Simulation summary

## rock-salt MgO with 1 Nb and 3 Li on Mg sites in a 16-formula-unit supercell, lowest arrangement found, stress-free, space group Fmm2, pseudocubic axes a ≤ b ≤ c
PBEsol on r2SCAN+rVV10 geometries results
remark: not checked against measurements
mean Born effective charge of Li along a: 1.06 e
mean Born effective charge of Li along b: 1.17 e
mean Born effective charge of Li along c: 1.17 e
mean Born effective charge of Mg along a: 2.00 e
mean Born effective charge of Mg along b: 1.97 e
mean Born effective charge of Mg along c: 1.97 e